Calculations on AgScW2O8 in C2/c with r²SCAN yield an electron DOS mass mde of 3.1 m_0, an effective density of states in the conduction band at 300 K of 1.3e+20 cm^-3, an energy difference between the first and second conduction bands of 0.23 eV, a hole effective mass mp* of 5.0 m_0, a DOS effective mass m*_DOS (holes) of 7.0 m_0 and a valence band effective density of states Nv at 300 K of 4.6e+20 cm^-3.

Calculations on Mg(HSeO3)2·4H2O in C2/c with r2SCAN+rVV10 yield an elastic constant C46 of 2.7 GPa.